Relaxed structures from a DFT study of S on C's site at the C core of the Frank partial of vacancy type in SiC (P63mc)

They can include metastable forms and reference structures, such as a clean host or a free molecule. Learned potentials proposed many of the starting structures, and made any amorphous part.

The defect in the dipole's cell (C359SSi360), relaxed in r2SCAN:
720
Lattice="15.9459 -19.0004 0.0069 16.0182 19.0004 0.1043 0 0 12.3107" pbc="T T T"
Si 17.69 -13.533 0.037
C 17.709 -11.617 0.047
Si 15.936 -10.962 0.032
C 15.941 -9.07 0.039
C 14.216 -6.499 0.036
C 3.54 2.278 0.025
Si 21.257 -10.858 0.069
C 21.257 -8.976 0.066
Si 19.476 -8.419 0.059
Si 24.803 -8.036 0.071
C 19.491 -6.535 0.069
Si 15.997 -5.931 0.056
Si 21.245 -5.856 0.076
C 16.055 -4.062 0.077
C 21.264 -3.993 0.09
Si 12.591 -3.365 0.059
Si 17.813 -3.435 0.092
C 17.893 -1.563 0.123
C 12.748 -1.538 0.109
Si 11.05 -0.912 0.124
Si 16.155 -0.938 0.115
Si 21.366 -0.91 0.14
C 11.055 0.885 0.149
C 16.127 0.927 0.139
Si 14.388 1.541 0.127
C 8.952 2.833 0.092
Si 5.329 3.01 0.062
C 14.283 3.401 0.112
C 19.483 3.422 0.137
Si 10.717 3.729 0.102
Si 21.239 3.99 0.139
Si 16.023 4.054 0.119
C 5.339 4.942 0.068
C 10.673 5.59 0.092
Si 7.097 5.762 0.078
C 21.266 5.849 0.107
C 16.001 5.927 0.106
Si 12.448 6.366 0.097
Si 17.763 6.573 0.108
C 7.12 7.666 0.072
C 12.464 8.246 0.088
C 17.766 8.466 0.094
Si 10.657 8.679 0.081
Si 15.99 9.079 0.09
C 10.665 10.561 0.07
Si 9.244 0.984 0.19
Si 19.537 1.553 0.195
C 21.272 0.918 0.286
C 25.253 0.463 1.359
C 16.753 -16.738 1.541
C 13.22 -14.039 1.532
C 9.726 -11.112 1.53
C 7.949 -8.411 1.513
Si 11.526 -8.171 1.541
C 11.548 -6.294 1.544
C 6.184 -5.689 1.506
Si 8.013 -5.309 1.49
C 8.063 -3.436 1.453
C 2.642 -2.883 1.497
Si 4.48 -2.285 1.507
Si 24.233 -1.103 1.543
C 4.407 -0.32 1.548
Si 0.751 0.336 1.516
Si 27.173 0.53 1.506
C 18.592 -14.17 1.579
Si 15.016 -13.482 1.552
Si 20.372 -13.462 1.605
C 15.037 -11.567 1.566
C 20.387 -11.548 1.605
Si 18.596 -10.972 1.59
Si 13.282 -10.83 1.552
C 18.6 -9.078 1.593
C 13.275 -8.942 1.559
C 23.928 -8.742 1.609
Si 16.833 -8.449 1.583
Si 22.124 -8.292 1.607
C 16.858 -6.564 1.595
C 22.127 -6.427 1.613
Si 13.363 -5.851 1.574
Si 18.621 -5.93 1.609
Si 23.873 -5.705 1.606
C 18.662 -4.059 1.627
C 13.434 -4.003 1.598
C 23.851 -3.886 1.601
Si 15.211 -3.426 1.618
Si 20.409 -3.399 1.635
Si 9.875 -3.077 1.561
Si 25.504 -2.975 1.601
C 29.11 -2.934 1.589
Si 13.59 -0.932 1.65
C 30.867 -0.302 1.594
C 6.282 2.367 1.593
C 27.351 2.518 1.59
Si 2.624 2.909 1.563
Si 29.17 3.027 1.615
Si 8.017 3.303 1.631
C 11.663 3.302 1.646
Si 23.866 3.797 1.585
Si 13.399 3.98 1.649
C 8.011 5.212 1.619
C 23.923 5.64 1.599
C 13.361 5.832 1.638
C 18.632 5.932 1.65
Si 25.744 5.994 1.618
Si 9.765 6.09 1.629
Si 15.118 6.533 1.642
Si 20.407 6.508 1.644
C 9.793 7.975 1.62
Si 7.979 8.381 1.611
C 15.12 8.421 1.631
C 20.414 8.39 1.63
Si 23.989 8.706 1.62
Si 13.327 8.938 1.625
Si 18.654 9.081 1.632
C 13.322 10.839 1.613
C 18.647 10.982 1.622
Si 11.514 11.297 1.607
Si 22.207 11.402 1.621
Si 16.864 11.639 1.616
C 11.501 13.213 1.598
C 16.852 13.563 1.606
Si 13.223 14.088 1.596
Si 18.653 14.187 1.611
Si 14.97 16.759 1.592
C 15.312 -1.561 1.65
C 20.503 -1.54 1.671
C 10.03 -1.238 1.661
Si 18.746 -0.935 1.668
Si 6.114 0.43 1.739
C 13.576 0.913 1.669
C 18.696 0.929 1.72
Si 11.835 1.486 1.679
Si 16.959 1.561 1.684
C 16.887 3.437 1.661
C 22.081 3.36 1.683
Si 18.633 4.057 1.671
C 8.817 -0.173 1.756
Si 22.162 1.516 1.866
C 7.436 -0.728 2.048
Si 24.469 1.274 2.842
Si 7.241 -2.48 2.915
C 14.019 -16.689 3.049
C 8.868 -6.007 3.036
Si 5.345 -4.928 3.046
C 5.385 -2.964 3.028
Si 15.847 -16.086 3.076
C 15.895 -14.162 3.092
Si 17.689 -13.533 3.114
Si 12.37 -13.302 3.071
C 17.708 -11.618 3.123
C 12.38 -11.393 3.087
Si 15.935 -10.962 3.109
Si 21.258 -10.858 3.143
Si 10.635 -10.587 3.072
C 15.942 -9.071 3.116
C 21.257 -8.976 3.143
C 10.612 -8.703 3.075
Si 14.186 -8.374 3.103
Si 19.477 -8.42 3.136
Si 24.803 -8.036 3.148
Si 8.861 -7.888 3.054
C 14.217 -6.5 3.113
C 19.491 -6.535 3.147
C 24.806 -6.166 3.144
Si 15.998 -5.931 3.133
Si 10.692 -5.613 3.081
Si 26.527 -5.268 3.143
C 10.761 -3.755 3.099
Si 12.59 -3.365 3.136
Si 23 -3.312 3.138
C 26.497 -3.34 3.138
Si 28.157 -2.334 3.121
C 23.162 -1.416 3.112
C 1.674 -0.307 3.058
C 28.044 -0.271 3.07
Si 3.5 0.337 3.104
Si 29.936 0.357 3.122
C 3.548 2.273 3.104
Si 5.35 2.986 3.147
C 24.684 3.091 3.105
Si 26.53 3.321 3.134
C 5.347 4.928 3.133
Si 23.065 6.322 3.148
C 7.12 7.665 3.148
C 10.665 10.561 3.146
Si 14.178 11.552 3.15
C 14.153 13.495 3.138
C 19.551 13.524 3.149
Si 15.937 14.193 3.143
C 15.904 16.123 3.134
Si 17.73 16.764 3.146
Si 21.245 -5.856 3.153
C 16.056 -4.063 3.155
C 21.264 -3.992 3.167
Si 17.814 -3.435 3.169
C 17.895 -1.563 3.201
C 12.746 -1.537 3.184
Si 11.044 -0.91 3.191
Si 16.158 -0.938 3.194
Si 21.367 -0.91 3.217
C 11.055 0.887 3.221
C 16.131 0.927 3.218
Si 14.395 1.542 3.207
C 8.958 2.832 3.179
C 14.285 3.402 3.191
C 19.483 3.422 3.214
Si 10.719 3.729 3.183
Si 21.239 3.99 3.217
Si 16.024 4.054 3.197
C 26.59 5.24 3.156
C 10.674 5.59 3.171
Si 7.099 5.76 3.154
C 21.266 5.849 3.185
C 16.002 5.928 3.184
Si 12.448 6.367 3.175
Si 17.764 6.573 3.186
C 12.464 8.246 3.165
C 23.07 8.192 3.157
C 17.766 8.466 3.172
Si 10.657 8.679 3.158
Si 21.319 8.953 3.167
Si 15.99 9.08 3.168
C 21.308 10.843 3.161
C 15.978 10.984 3.156
Si 19.549 11.598 3.159
Si 9.241 0.979 3.257
Si 19.537 1.553 3.272
C 21.272 0.918 3.364
C 25.253 0.463 4.436
C 8.058 -3.387 4.496
C 16.751 -16.738 4.616
C 13.22 -14.039 4.609
Si 15.015 -13.482 4.629
C 15.037 -11.567 4.643
C 9.726 -11.112 4.608
Si 13.282 -10.83 4.63
C 13.276 -8.942 4.636
C 7.948 -8.412 4.59
Si 11.527 -8.172 4.618
C 11.551 -6.296 4.621
C 6.189 -5.676 4.582
Si 8.01 -5.26 4.556
Si 9.866 -3.075 4.634
C 2.64 -2.881 4.576
Si 4.484 -2.264 4.581
Si 24.233 -1.103 4.621
C 4.401 -0.316 4.639
Si 0.742 0.335 4.589
Si 27.173 0.53 4.582
Si 2.626 2.909 4.64
C 18.593 -14.169 4.654
Si 20.374 -13.461 4.673
C 20.388 -11.546 4.675
Si 18.596 -10.971 4.665
C 18.6 -9.078 4.671
C 23.928 -8.74 4.686
Si 16.833 -8.449 4.66
Si 22.123 -8.291 4.684
C 16.858 -6.563 4.672
C 22.126 -6.426 4.69
Si 13.363 -5.851 4.651
Si 18.621 -5.929 4.686
Si 23.873 -5.705 4.683
C 18.663 -4.059 4.705
C 13.435 -4.003 4.674
C 23.851 -3.886 4.679
Si 15.211 -3.426 4.695
Si 20.409 -3.399 4.712
Si 25.504 -2.975 4.678
C 29.108 -2.934 4.666
C 15.312 -1.561 4.727
C 20.504 -1.54 4.749
C 10.045 -1.24 4.731
Si 13.588 -0.932 4.724
Si 18.747 -0.935 4.746
C 30.861 -0.302 4.668
C 13.578 0.914 4.745
Si 11.836 1.486 4.749
C 6.288 2.428 4.686
C 27.35 2.518 4.667
Si 29.169 3.027 4.692
Si 8.01 3.318 4.71
C 11.667 3.303 4.724
C 16.888 3.438 4.739
Si 23.866 3.797 4.662
Si 13.4 3.981 4.727
Si 18.633 4.057 4.748
C 8.015 5.225 4.698
C 23.923 5.64 4.677
C 13.362 5.833 4.716
C 18.632 5.932 4.728
Si 25.744 5.994 4.696
Si 9.765 6.095 4.706
Si 15.118 6.534 4.72
Si 20.407 6.508 4.722
C 9.793 7.979 4.698
Si 7.979 8.384 4.686
C 15.12 8.421 4.708
C 20.414 8.39 4.708
Si 23.988 8.707 4.697
Si 13.327 8.938 4.702
Si 18.655 9.084 4.709
C 13.321 10.838 4.69
C 18.649 10.985 4.699
Si 11.514 11.297 4.684
Si 22.211 11.413 4.698
Si 16.865 11.64 4.694
C 11.501 13.213 4.676
C 16.853 13.564 4.684
Si 13.222 14.087 4.673
Si 18.657 14.193 4.688
Si 14.966 16.758 4.669
C 8.817 -0.207 4.785
C 18.698 0.929 4.798
Si 16.961 1.561 4.762
C 22.081 3.359 4.761
Si 22.162 1.516 4.943
C 7.467 -0.735 4.976
Si 6.093 0.503 5.135
Si 24.47 1.274 5.92
Si 7.261 -2.461 5.987
C 14.018 -16.689 6.126
Si 12.371 -13.303 6.148
Si 10.635 -10.586 6.149
Si 8.861 -7.885 6.126
C 8.869 -6.007 6.101
Si 5.349 -4.918 6.119
C 5.388 -2.956 6.103
C 1.647 -0.309 6.132
C 28.042 -0.272 6.147
Si 15.845 -16.086 6.151
C 15.895 -14.161 6.168
Si 17.69 -13.531 6.189
C 17.709 -11.615 6.2
C 12.38 -11.393 6.164
Si 15.936 -10.962 6.186
Si 21.256 -10.855 6.218
C 15.941 -9.07 6.194
C 21.256 -8.973 6.219
C 10.612 -8.703 6.152
Si 14.186 -8.374 6.18
Si 19.475 -8.418 6.214
Si 24.802 -8.035 6.225
C 14.217 -6.5 6.191
C 19.49 -6.534 6.224
C 24.806 -6.166 6.222
Si 15.997 -5.931 6.211
Si 21.245 -5.856 6.231
Si 10.691 -5.613 6.155
Si 26.527 -5.268 6.221
C 16.055 -4.062 6.232
C 21.264 -3.992 6.245
C 10.764 -3.756 6.173
Si 12.589 -3.365 6.211
Si 17.814 -3.435 6.247
Si 23 -3.312 6.216
C 26.496 -3.34 6.216
Si 28.156 -2.335 6.199
C 23.163 -1.417 6.19
Si 3.468 0.326 6.165
Si 29.932 0.357 6.198
C 3.544 2.278 6.18
Si 5.346 3.035 6.213
C 24.685 3.091 6.182
Si 26.53 3.32 6.212
C 5.337 4.964 6.211
C 26.591 5.24 6.234
C 10.675 5.593 6.248
Si 7.098 5.774 6.229
Si 23.065 6.322 6.226
C 7.119 7.675 6.225
C 12.465 8.247 6.243
C 23.07 8.192 6.234
C 17.766 8.467 6.249
Si 10.658 8.681 6.235
Si 21.32 8.955 6.243
Si 15.99 9.08 6.245
C 10.665 10.562 6.224
C 21.31 10.844 6.236
C 15.978 10.984 6.233
Si 14.178 11.552 6.227
Si 19.551 11.601 6.235
C 14.152 13.493 6.215
C 19.553 13.526 6.226
Si 15.935 14.191 6.219
C 15.898 16.12 6.211
Si 17.72 16.762 6.219
C 17.895 -1.563 6.278
C 12.747 -1.537 6.259
Si 11.044 -0.911 6.261
Si 16.158 -0.938 6.27
Si 21.367 -0.91 6.295
C 11.05 0.887 6.285
C 16.131 0.927 6.296
Si 9.235 0.985 6.312
Si 14.395 1.542 6.282
C 8.96 2.842 6.253
C 14.285 3.403 6.269
C 19.483 3.422 6.292
Si 10.718 3.731 6.258
Si 21.239 3.99 6.295
Si 16.025 4.055 6.275
C 21.266 5.849 6.263
C 16.002 5.928 6.261
Si 12.448 6.368 6.252
Si 17.764 6.574 6.263
C 21.272 0.918 6.442
Si 19.537 1.553 6.351
C 25.253 0.463 7.514
Si 8.015 -5.286 7.624
C 8.073 -3.437 7.55
Si 4.461 -2.273 7.644
C 16.747 -16.738 7.692
C 18.591 -14.164 7.731
C 13.22 -14.039 7.687
Si 15.016 -13.482 7.707
Si 20.366 -13.44 7.748
C 15.038 -11.566 7.721
C 9.726 -11.112 7.685
Si 18.593 -10.966 7.743
Si 13.283 -10.83 7.707
C 18.598 -9.074 7.748
C 13.276 -8.942 7.714
C 7.949 -8.411 7.666
Si 16.832 -8.447 7.738
Si 11.526 -8.171 7.695
C 11.549 -6.295 7.699
Si 13.362 -5.85 7.728
C 6.188 -5.682 7.658
Si 9.868 -3.082 7.703
C 2.627 -2.891 7.651
C 29.106 -2.935 7.744
Si 24.233 -1.103 7.699
C 4.339 -0.341 7.708
C 30.853 -0.303 7.746
Si 0.727 0.335 7.663
Si 6.087 0.488 7.658
Si 27.173 0.53 7.661
C 27.351 2.518 7.745
Si 2.621 2.913 7.708
Si 23.866 3.797 7.74
Si 14.963 16.756 7.747
C 20.384 -11.533 7.755
C 23.928 -8.738 7.764
Si 22.122 -8.291 7.762
C 16.857 -6.562 7.75
C 22.126 -6.426 7.768
Si 18.62 -5.929 7.764
Si 23.873 -5.705 7.761
C 18.662 -4.058 7.783
C 13.434 -4.003 7.752
C 23.851 -3.886 7.757
Si 15.211 -3.426 7.772
Si 20.409 -3.399 7.79
Si 25.504 -2.975 7.756
C 15.312 -1.561 7.804
C 20.503 -1.54 7.827
C 10.043 -1.241 7.802
Si 13.59 -0.932 7.798
Si 18.746 -0.935 7.824
C 8.81 -0.199 7.826
C 13.574 0.913 7.818
Si 11.833 1.487 7.817
Si 16.959 1.561 7.84
C 6.279 2.493 7.76
Si 29.17 3.027 7.77
Si 8.003 3.337 7.779
C 11.665 3.304 7.8
C 16.887 3.437 7.817
C 22.081 3.359 7.839
Si 13.4 3.981 7.804
Si 18.633 4.057 7.826
C 8.017 5.239 7.772
C 23.923 5.64 7.754
C 13.362 5.833 7.794
C 18.632 5.932 7.805
Si 25.744 5.994 7.774
Si 9.766 6.099 7.782
Si 15.118 6.534 7.797
Si 20.407 6.509 7.799
C 9.794 7.982 7.775
Si 7.98 8.387 7.765
C 15.12 8.421 7.786
C 20.414 8.39 7.784
Si 23.989 8.708 7.774
Si 13.327 8.938 7.78
Si 18.655 9.083 7.785
C 13.321 10.838 7.768
C 18.648 10.985 7.775
Si 11.514 11.298 7.762
Si 22.209 11.411 7.773
Si 16.864 11.638 7.771
C 11.5 13.212 7.754
C 16.85 13.56 7.76
Si 13.221 14.087 7.751
Si 18.651 14.187 7.761
C 7.443 -0.799 7.93
C 18.696 0.929 7.877
Si 22.162 1.516 8.022
Si 7.244 -2.516 8.967
Si 24.47 1.274 8.998
C 14.018 -16.689 9.205
Si 15.846 -16.086 9.23
C 15.896 -14.161 9.247
Si 12.371 -13.303 9.226
C 12.381 -11.393 9.242
Si 10.636 -10.587 9.227
C 10.613 -8.705 9.23
Si 8.862 -7.891 9.204
C 8.871 -6.013 9.18
Si 10.692 -5.612 9.234
Si 5.345 -4.933 9.19
C 5.383 -2.967 9.165
C 1.633 -0.31 9.206
C 28.043 -0.272 9.227
Si 3.437 0.324 9.217
Si 17.69 -13.531 9.268
C 17.709 -11.615 9.279
Si 15.936 -10.962 9.265
Si 21.255 -10.854 9.3
C 15.941 -9.07 9.272
C 21.255 -8.974 9.299
Si 14.186 -8.374 9.258
Si 19.475 -8.418 9.292
Si 24.802 -8.036 9.304
C 14.216 -6.499 9.269
C 19.49 -6.534 9.302
C 24.806 -6.166 9.3
Si 15.997 -5.931 9.289
Si 21.245 -5.856 9.309
Si 26.527 -5.268 9.299
C 16.054 -4.062 9.311
C 21.264 -3.992 9.323
C 10.759 -3.751 9.254
Si 12.589 -3.365 9.289
Si 17.813 -3.435 9.325
Si 23 -3.312 9.294
C 26.496 -3.34 9.294
Si 28.156 -2.335 9.278
C 12.75 -1.537 9.334
C 23.162 -1.417 9.268
Si 11.053 -0.909 9.324
Si 16.155 -0.938 9.348
Si 29.933 0.357 9.279
Si 9.229 0.987 9.335
C 3.539 2.283 9.251
C 8.951 2.84 9.322
Si 5.329 3.079 9.261
C 24.685 3.091 9.26
Si 26.531 3.32 9.29
C 14.283 3.401 9.346
Si 10.716 3.73 9.334
C 5.33 4.984 9.288
C 26.591 5.24 9.312
C 10.674 5.592 9.325
Si 7.099 5.778 9.306
C 21.266 5.849 9.34
C 16.002 5.928 9.339
Si 23.065 6.322 9.303
Si 12.448 6.367 9.33
Si 17.763 6.573 9.34
C 7.119 7.676 9.304
C 12.464 8.247 9.321
C 23.071 8.192 9.311
C 17.766 8.466 9.326
Si 10.658 8.681 9.314
Si 21.319 8.953 9.32
Si 15.99 9.079 9.323
C 10.665 10.562 9.303
C 21.308 10.842 9.313
C 15.977 10.983 9.311
Si 14.178 11.551 9.305
Si 19.549 11.596 9.312
C 14.151 13.493 9.293
C 19.549 13.522 9.303
Si 15.934 14.191 9.296
C 15.898 16.119 9.289
Si 17.719 16.76 9.294
C 17.893 -1.563 9.356
Si 21.366 -0.91 9.373
C 11.045 0.887 9.353
C 16.127 0.927 9.374
Si 14.389 1.541 9.36
Si 19.537 1.553 9.428
C 19.483 3.422 9.37
Si 21.239 3.99 9.372
Si 16.023 4.054 9.353
C 21.272 0.918 9.52
Si 5.949 0.669 10.338
C 8.063 -3.42 10.64
C 25.253 0.463 10.592
C 7.949 -8.412 10.745
C 6.187 -5.686 10.734
Si 8.017 -5.297 10.698
C 2.643 -2.882 10.727
Si 4.482 -2.271 10.713
Si 0.739 0.336 10.749
Si 27.173 0.53 10.739
C 16.75 -16.738 10.772
C 18.592 -14.167 10.811
C 13.22 -14.039 10.765
Si 15.016 -13.482 10.785
Si 20.369 -13.451 10.84
C 15.037 -11.567 10.799
C 20.386 -11.541 10.84
C 9.726 -11.113 10.763
Si 18.595 -10.969 10.823
Si 13.283 -10.83 10.785
C 18.599 -9.076 10.826
C 13.275 -8.942 10.792
C 23.928 -8.74 10.843
Si 16.832 -8.448 10.816
Si 22.123 -8.291 10.84
Si 11.526 -8.171 10.773
C 16.857 -6.563 10.828
C 22.126 -6.426 10.846
C 11.548 -6.294 10.777
Si 13.362 -5.85 10.807
Si 18.621 -5.929 10.842
Si 23.873 -5.705 10.839
C 13.433 -4.002 10.83
C 23.851 -3.886 10.835
Si 9.873 -3.074 10.785
Si 25.504 -2.975 10.834
C 29.108 -2.935 10.823
Si 24.233 -1.103 10.776
C 4.353 -0.303 10.764
C 30.86 -0.303 10.829
C 6.246 2.492 10.834
C 27.351 2.518 10.823
Si 2.622 2.912 10.79
Si 29.17 3.027 10.848
Si 23.866 3.797 10.818
C 23.923 5.641 10.832
Si 7.979 8.384 10.844
C 13.321 10.838 10.846
Si 11.514 11.297 10.84
Si 22.209 11.403 10.849
Si 16.864 11.638 10.848
C 11.501 13.212 10.832
C 16.852 13.563 10.837
Si 13.222 14.087 10.829
Si 18.653 14.187 10.837
Si 14.966 16.757 10.826
C 18.662 -4.059 10.86
Si 15.21 -3.425 10.851
Si 20.409 -3.399 10.868
C 15.309 -1.56 10.883
C 20.503 -1.54 10.904
C 10.067 -1.228 10.882
Si 13.585 -0.932 10.879
Si 18.745 -0.935 10.901
C 8.945 -0.109 10.929
C 13.565 0.912 10.897
Si 11.82 1.481 10.9
Si 16.958 1.561 10.917
Si 8.006 3.323 10.855
C 11.66 3.299 10.877
C 16.887 3.437 10.895
C 22.081 3.36 10.917
Si 13.397 3.978 10.882
Si 18.633 4.056 10.904
C 8.012 5.226 10.85
C 13.36 5.831 10.871
C 18.632 5.932 10.883
Si 25.744 5.994 10.851
Si 9.765 6.095 10.86
Si 15.117 6.533 10.875
Si 20.407 6.508 10.877
C 9.793 7.978 10.853
C 15.12 8.42 10.864
C 20.414 8.389 10.862
Si 23.989 8.706 10.852
Si 13.327 8.938 10.858
Si 18.654 9.08 10.862
C 18.646 10.981 10.851
C 18.696 0.929 10.954
S 7.311 -0.775 11.127
Si 22.162 1.516 11.099
Si 24.469 1.274 12.075
Si 7.234 -2.779 12.212
C 14.02 -16.689 12.283
Si 15.847 -16.086 12.309
C 15.895 -14.162 12.326
Si 12.371 -13.303 12.304
C 12.38 -11.393 12.32
Si 10.635 -10.587 12.305
C 10.612 -8.703 12.308
Si 14.186 -8.374 12.336
Si 8.861 -7.889 12.284
C 8.867 -6.006 12.263
Si 10.691 -5.611 12.312
Si 5.324 -4.974 12.273
C 10.758 -3.748 12.332
C 5.368 -3.001 12.261
C 23.162 -1.417 12.345
C 1.672 -0.305 12.291
C 28.044 -0.271 12.305
Si 3.495 0.344 12.313
C 24.685 3.091 12.338
C 24.806 -6.166 12.378
Si 26.527 -5.268 12.377
Si 23 -3.312 12.372
C 26.497 -3.34 12.372
Si 28.157 -2.334 12.356
Si 29.936 0.357 12.358
Si 26.53 3.32 12.368
C 26.591 5.24 12.389
Si 23.065 6.322 12.381
C 23.071 8.192 12.39
Si 21.319 8.951 12.398
C 21.307 10.841 12.391
C 15.978 10.984 12.389
Si 14.178 11.552 12.383
Si 19.543 11.587 12.39
C 14.154 13.495 12.371
C 19.537 13.511 12.381
Si 15.937 14.193 12.374
C 15.906 16.123 12.366
Si 17.732 16.766 12.375
